First-principles data

Formula; Symmetry; Case; Theory; Remark; Result
aluminum nitride (AlN); -; S-on-N substitution next to a N vacancy (S_N–V_N), minimum-energy configuration at every charge state; DD-r2SCAN; not checked against measurements; "Ω_rel for q = +1 with EF at the valence-band maximum 11.9 Å³; relaxation volume for q = +1, EF at the CBM 19.0 Å³; ∂E^f/∂ε_biax, (001) plane, tensile ε > 0, q = +1, EF = VBM -128 meV/%; strain derivative of the defect formation energy for uniaxial stress along [100] (tensile strain positive), charge state +1, EF at the VBM, minimum over defect orientations -86 meV/%; upper limit over orientations of the formation energy vs. tensile strain slope, uniaxial stress along [100], charge +1, Fermi energy at the valence band edge -7 meV/%"
zinc-blende ZnS; -; Al-on-Zn substitution next to a Zn vacancy (Al_Zn–V_Zn), minimum-energy configuration at every charge state; r2SCAN; not checked against measurements; "Ω_rel for q = -1 with EF at the valence-band maximum -9.0 Å³; relaxation volume for q = -1, EF at the CBM -18.4 Å³; (dE_f/dε_∥)_min over orientations, (001) biaxial strain, tension positive, q = -1, EF = E_VBM 30 meV/%; largest (most positive) strain derivative of the formation energy among defect orientations, (001) biaxial tension, charge state -1, Fermi level at the valence band maximum 38 meV/%; strain derivative of the defect formation energy for uniaxial stress along [110] (tensile strain positive), charge state -1, EF at the VBM, minimum over defect orientations 13 meV/%; upper limit over orientations of the formation energy vs. tensile strain slope, uniaxial stress along [110], charge -1, Fermi energy at the valence band edge 20 meV/%"
zinc oxide (ZnO); -; Cu-on-Zn substitution next to a Si-on-Zn substitution (Cu_Zn–Si_Zn), minimum-energy configuration at every charge state; DD-r2SCAN; not checked against measurements; "Ω_rel for q = +2 with EF at the valence-band maximum 1.1 Å³; relaxation volume for q = +2, EF at the CBM 6.1 Å³; ∂E^f/∂ε_biax, (001) plane, tensile ε > 0, q = +2, EF = VBM -78 meV/%; strain derivative of the defect formation energy for uniaxial stress along [100] (tensile strain positive), charge state +2, EF at the VBM, minimum over defect orientations -27 meV/%; upper limit over orientations of the formation energy vs. tensile strain slope, uniaxial stress along [100], charge +2, Fermi energy at the valence band edge -10 meV/%"
o-hafnium oxide; Pca2_1, no. 29; N-on-O substitution next to a Ta-on-Hf substitution (N_O–Ta_Hf), minimum-energy configuration at every charge state; r2SCAN; not checked against measurements; "Ω_rel for q = -1 with EF at the valence-band maximum 1.8 Å³; relaxation volume for q = -1, EF at the CBM 0.0 Å³"
silicon (Si); -; substitutional Pt next to substitutional S (Pt_Si–S_Si), minimum-energy configuration at every charge state; HSE06; -; "Ω_rel for q = +1 with EF at the valence-band maximum -4.2 Å³; relaxation volume for q = +1, EF at the CBM -7.1 Å³; (dE_f/dε_∥)_min over orientations, (001) biaxial strain, tension positive, q = +1, EF = E_VBM -17 meV/%; largest (most positive) strain derivative of the formation energy among defect orientations, (001) biaxial tension, charge state +1, Fermi level at the valence band maximum 58 meV/%; strain derivative of the defect formation energy for uniaxial stress along [110] (tensile strain positive), charge state +1, EF at the VBM, minimum over defect orientations -34 meV/%; upper limit over orientations of the formation energy vs. tensile strain slope, uniaxial stress along [110], charge +1, Fermi energy at the valence band edge 88 meV/%"
α-Al2O3; R-3c; Ca on Al's site next to La on Al's site, in its lowest form at each charge; DD-r2SCAN; not checked against measurements; V_rel (q = 0) 28.4 Å³
4H-SiC; P63mc; B on C's site next to Cl on C's site, in its lowest form at each charge; HSE06; not checked against measurements; "Ω_rel for q = +1 with EF at the valence-band maximum 15.8 Å³; relaxation volume for q = +1, EF at the CBM 16.2 Å³; ∂E^f/∂ε_biax, (001) plane, tensile ε > 0, q = +1, EF = VBM -443 meV/%; strain derivative of the defect formation energy for uniaxial stress along [100] (tensile strain positive), charge state +1, EF at the VBM, minimum over defect orientations -177 meV/%; upper limit over orientations of the formation energy vs. tensile strain slope, uniaxial stress along [100], charge +1, Fermi energy at the valence band edge -172 meV/%"
rutile germanium dioxide; -; Si-on-Ge substitution next to an O vacancy (Si_Ge–V_O), minimum-energy configuration at every charge state; r2SCAN; not checked against measurements; "V_rel (q = 0) -0.7 Å³; slope of the defect formation energy versus biaxial strain in the (001) plane (tensile positive) for charge state 0 -128 meV/%; strain derivative of the defect formation energy under uniaxial tension along [100], charge state 0 -34 meV/%"
α-quartz silica; -; Ge-on-Si substitution next to Li in an interstitial position (Ge_Si–Li_i), minimum-energy configuration at every charge state; DD-r2SCAN; not checked against measurements; "Ω_rel for q = -1 with EF at the valence-band maximum 37.8 Å³; relaxation volume for q = -1, EF at the CBM 17.1 Å³; ∂E^f/∂ε_biax, (001) plane, tensile ε > 0, q = -1, EF = VBM -186 meV/%; strain derivative of the defect formation energy for uniaxial stress along [100] (tensile strain positive), charge state -1, EF at the VBM, minimum over defect orientations -107 meV/%; upper limit over orientations of the formation energy vs. tensile strain slope, uniaxial stress along [100], charge -1, Fermi energy at the valence band edge -27 meV/%"
diamond-cubic Ge; Fd-3m; Ga on Ge's site next to a vacancy of Ge, in its lowest form at each charge; DD-r2SCAN; the spin is unsure; "Ω_rel for q = -1 with EF at the valence-band maximum -11.9 Å³; relaxation volume for q = -1, EF at the CBM -19.6 Å³; ∂E^f/∂ε_biax, (001) plane, tensile ε > 0, q = -1, EF = VBM 71 meV/%; strain derivative of the defect formation energy for uniaxial stress along [110] (tensile strain positive), charge state -1, EF at the VBM, minimum over defect orientations 23 meV/%; upper limit over orientations of the formation energy vs. tensile strain slope, uniaxial stress along [110], charge -1, Fermi energy at the valence band edge 47 meV/%"
WC-type tantalum nitride; -; S-on-N substitution next to a N vacancy (S_N–V_N), at the energy minimum of the migration path; PBEsol; "a rival form or path lies close; not checked against measurements"; defect relaxation volume 8.8 Å³
beta-Si3N4; P63/m; Al on Si's site next to O on N's site, in its lowest form at each charge; HSE06; not checked against measurements; "V_rel (q = 0) 2.7 Å³; slope of the defect formation energy versus biaxial strain in the (001) plane (tensile positive) for charge state 0 -39 meV/%; dE_f/dε for uniaxial stress ∥ [100] (ε > 0 in tension, q = 0, min. over orientations) -28 meV/%; rate of change of the formation energy with uniaxial-stress tensile strain along [100], q = 0, highest value over orientations 6 meV/%"
indium phosphide (InP); -; Pd-on-In substitution (Pd_In), minimum-energy configuration at every charge state; DD-r2SCAN; "the same atoms are lower as another defect; the spin is unsure"; "Ω_rel for q = +1 with EF at the valence-band maximum -12.1 Å³; relaxation volume for q = +1, EF at the CBM 1.9 Å³; (dE_f/dε_∥)_min over orientations, (001) biaxial strain, tension positive, q = +1, EF = E_VBM -11 meV/%; largest (most positive) strain derivative of the formation energy among defect orientations, (001) biaxial tension, charge state +1, Fermi level at the valence band maximum 79 meV/%; strain derivative of the defect formation energy for uniaxial stress along [110] (tensile strain positive), charge state +1, EF at the VBM, minimum over defect orientations -5 meV/%; upper limit over orientations of the formation energy vs. tensile strain slope, uniaxial stress along [110], charge +1, Fermi energy at the valence band edge 39 meV/%"
monoclinic gallium oxide; -; Hf-on-Ga substitution next to a Ga vacancy (Hf_Ga–V_Ga), minimum-energy configuration at every charge state; r2SCAN; not checked against measurements; "Ω_rel for q = -2 with EF at the valence-band maximum 8.8 Å³; relaxation volume for q = -2, EF at the CBM -5.6 Å³; ∂E^f/∂ε_biax, (001) plane, tensile ε > 0, q = -2, EF = VBM -56 meV/%; strain derivative of the defect formation energy under uniaxial tension along [100], charge state -2, Fermi level at the VBM -88 meV/%"
zinc-blende GaAs; F-43m; N on As's site next to Zn on Ga's site, in its lowest form at each charge; HSE06; -; "Ω_rel for q = -1 with EF at the valence-band maximum -30.3 Å³; relaxation volume for q = -1, EF at the CBM -49.2 Å³; ∂E^f/∂ε_biax, (001) plane, tensile ε > 0, q = -1, EF = VBM 157 meV/%; strain derivative of the defect formation energy for uniaxial stress along [110] (tensile strain positive), charge state -1, EF at the VBM, minimum over defect orientations 72 meV/%; upper limit over orientations of the formation energy vs. tensile strain slope, uniaxial stress along [110], charge -1, Fermi energy at the valence band edge 82 meV/%"
ZrSiO4; I41/amd; La on Zr's site next to Y on Zr's site, in its lowest form at each charge; DD-r2SCAN; not checked against measurements; "Ω_rel for q = +1 with EF at the valence-band maximum 27.4 Å³; relaxation volume for q = +1, EF at the CBM 31.7 Å³"